| Formula | Space group | Case | Theory | Result |
|---|---|---|---|---|
| Li₆SbBi | R-3m | tellurium substituting for bismuth, -0.5% biaxial strain in the (0001) plane (cubic {111}), 1 in 4 substituted | DFT-PBEsol | a 4.621 Å; unit-cell edge length c 22.90 Å; average bond length at the dopant site (8 nearest neighbors) 2.866 Å; per-atom volume change ΔV/V_0 0.257 % |
| Fe₂PtCo | Pmmm | - | DFT-PBEsol | a 2.633 Å; b lattice parameter 3.525 Å; unit-cell edge length c 5.240 Å; mass density 12.49 g/cm3; mean nearest-neighbour distance 2.498 Å; closest atom–atom distance 2.435 Å |